{"compound": "Y2RhZn6", "space_group": "P-3m1", "method": "HSE", "density of states within about 0.2 eV of the Fermi level [states/eV per atom]": 0.486}
{"compound": "Ir2O2F3(1 1 0) surface", "space_group": "C2/c", "system": "8.7 Å thick layer", "method": "vdW-DF3-opt2", "density of states within about 0.2 eV of the Fermi level [states/eV per atom]": 0.681}
{"compound": "TaPd5Zn4", "space_group": "P4/mmm", "system": "(110) surface, 8.0 Å film", "method": "HSEsol", "density of states within about 0.2 eV of the Fermi level [states/eV per atom]": 0.373}
{"compound": "Ti3Nb(0 1 0) surface", "space_group": "Amm2", "system": "9.5 Å thick layer", "method": "MS-PBEl", "density of states within about 0.2 eV of the Fermi level [states/eV per atom]": 1.332}